According to PBEsol, CrNiSe2 (P-3m1) has a volume of 15.5 A^3/atom.